DFT results

Calculations on Mg2Si5N8 (Cc) with r2SCAN yield a highest polar longitudinal frequency of 1124 cm-1.
With r2SCAN, we obtain for Na14Cd2O9 (No. 147) a highest polar longitudinal frequency of 493 cm-1.
With r2SCAN, we obtain for GaO (No. 92) a highest polar longitudinal frequency of 774 cm-1.
With r²SCAN and HSE06, we obtain for CuV2O6 (No. 15) a highest polar longitudinal frequency of 1033 cm-1.
Calculations on ordered Mg0.75Cd0.25O (No. 31) with r2SCAN yield a highest polar longitudinal frequency of 679 cm-1.
Calculations on Cr3B7O13Br (F-43c) with r²SCAN+U and HSE06 yield a highest polar longitudinal frequency of 1250 cm-1.
With r2SCAN, we obtain for InGa2N3 (No. 9) a highest polar longitudinal frequency of 699 cm-1.
With r²SCAN+U+rVV10 and HSE06, we obtain for WSe6ICl6 (No. 2) a highest polar longitudinal frequency of 339 cm-1.
Calculations on Mn(H2PO4)2·4H2O (No. 2) with r²SCAN+U+rVV10 and HSE06 yield a highest polar longitudinal frequency of 3769 cm-1.
Calculations on MnAl2TeO8 (No. 65) with r²SCAN+U and HSE06 yield a highest polar longitudinal frequency of 875 cm-1.
Calculations on cubic YOF (No. 216) with r2SCAN yield a highest polar longitudinal frequency of 564 cm-1.
Calculations on ordered Hg0.5Cd0.5S (No. 31) with r²SCAN and r²SCAN+rVV10 yield a highest polar longitudinal frequency of 297 cm-1.
Calculations on Sr3B6O11F2 (No. 4) with r2SCAN yield a highest polar longitudinal frequency of 1446 cm-1.
With r²SCAN+U and HSE06, we obtain for CaV2O4 (No. 11) a highest polar longitudinal frequency of 699 cm-1.
Calculations on delafossite AgCrO2 (No. 166) with r²SCAN+U and HSE06 yield a highest polar longitudinal frequency of 701 cm-1.
With r²SCAN+U and HSE06, we obtain for Ba2Ce(CO3)3F (P21/m) a highest polar longitudinal frequency of 1558 cm-1.
Calculations on Sr2Mn2SnO8 (No. 12) with r²SCAN+U and HSE06 yield a highest polar longitudinal frequency of 695 cm-1.
With r²SCAN+U and HSE06, we obtain for olivine-type LiCoPO4 a highest polar longitudinal frequency of 1176 cm-1.
With r2SCAN, we obtain for ordered ZnSe0.875S0.125 (No. 216) a highest polar longitudinal frequency of 290 cm-1.
With r²SCAN+U+rVV10 and HSE06, we obtain for nchwaningite (Mn2SiO3(OH)2·H2O) a highest polar longitudinal frequency of 3720 cm-1.
With r2SCAN, we obtain for Ag2PdF4 (No. 139) a highest polar longitudinal frequency of 543 cm-1.
With r²SCAN and r²SCAN+rVV10, we obtain for Ba5CrN5 (No. 12) a highest polar longitudinal frequency of 842 cm-1.
Calculations on CH4LiN3 (No. 14) with r²SCAN and r²SCAN+rVV10 yield a highest polar longitudinal frequency of 3472 cm-1.
Calculations on CrTaO4 (No. 109) with r²SCAN+U and HSE06 yield a highest polar longitudinal frequency of 817 cm-1.
With r²SCAN and HSE06, we obtain for Sr6MnN5 (P63/mcm) a highest polar longitudinal frequency of 721 cm-1.
Calculations on Sn2(BF4)F3 (No. 62) with r²SCAN and r²SCAN+rVV10 yield a highest polar longitudinal frequency of 1106 cm-1.
Calculations on Hf2TiS6 (No. 12) with r²SCAN and r²SCAN+rVV10 yield a highest polar longitudinal frequency of 363 cm-1.
Calculations on K2Zr3OF12 (R-3m) with r2SCAN yield a highest polar longitudinal frequency of 688 cm-1.
With r2SCAN, we obtain for Bi2TeO6 (No. 14) a highest polar longitudinal frequency of 702 cm-1.
With r2SCAN, we obtain for NaSO2 (P2/c) a highest polar longitudinal frequency of 1134 cm-1.
Calculations on SrBiCuS3 (No. 62) with r2SCAN yield a highest polar longitudinal frequency of 299 cm-1.
Calculations on BaMn(AsO4)2 (No. 12) with r²SCAN+U and HSE06 yield a highest polar longitudinal frequency of 935 cm-1.